Computed values

S impurity at the Σ9 (221)[1-10] symmetric tilt grain boundary in body-centered cubic Mo, preferred interstitial site, areal solute density 1/0.89 nm⁻² | r2SCAN meta-GGA (remark: this method missed its lab check) | segregation energy from a substitutional site in bulk Mo (negative if bound): -2.64 eV
pristine RuAl(110), C atom (bonded to H and 2 C, and to Ru of the surface; one of 4 alike) of intact adsorbed benzotriazole, surface concentration Γ = 1.00 nm⁻² | PBEsol ΔSCF on r2SCAN+rVV10 geometries (remark: not checked against measurements) | core-level C 1s binding-energy shift (relative to C bonded to H and 2 C in gaseous benzotriazole, 1.38 and 1.40 Å from its heavy neighbours, after adding the adsorbate-free surface's work function): -1.32 eV
h-boron nitride, bromine substituting for nitrogen, at the chemical-potential limit giving the lowest formation energy, Δμ(Br) = -1.08 eV, Δμ(N) = -2.81 eV (elemental references) | r2SCAN+rVV10 with HSE06 band edges (remark: not converged with the cell's size; not checked against measurements) | formation energy with Fermi level at valence band top (charge +1): 4.76 eV | formation energy with Fermi level at valence band top (charge 0): 6.92 eV | formation energy with Fermi level at valence band top (charge -1): 11.92 eV | formation energy with Fermi level at valence band top (charge -2): 16.57 eV | formation energy with Fermi level in mid gap: 6.92 eV
Si-O bond breaking by H3PO4(aq) in SiO2 modeled as a Si(OSiH3)2(OH)-OSiH3 cluster, microsolvated by 3 extra waters, 1 mol/L etchant, associative route, not the most favorable path found | PBE0-D3(BJ)/SMD//B3LYP-D4 (remark: this method missed its lab check) | Gibbs energy barrier at 25 °C (largest rise from the reactants or any minimum reached first): 78.7 kJ/mol